## CeSi2P6 (space group Cmc21)
DFT-r2SCAN results
ΔE_f: -0.54 eV/atom

## NiₓGe₁₋ₓO (x = 0.75) (space group Fm3̄m), substitutionally disordered alloy
r2SCAN+U results
remark: The cell didn't keep the structure that is given, since its atoms moved up to 1.4 Å from their sites and it was strained by 12%, so its values are those of a distorted form
ΔE_f: -1.08 eV/atom